Within r2SCAN, monoclinic TaZrW₂C₄ (P2/m, no. 10) is found to have an energy of formation of -0.4 eV per atom.
In2TiN3 (Cmmm) was studied in r2SCAN, where its energy of formation equals -0.4 eV per atom.
Ba2CaNbS6 (C2/m) was studied in vdW-DF (remark: doubtful: it includes the strain energy of another functional's geometry), where its energy of formation equals -1.9 eV per atom.
monoclinic In₈N₄P₂SbAs (Cm, no. 8) was studied in r2SCAN, where its energy of formation equals 0.0 eV per atom.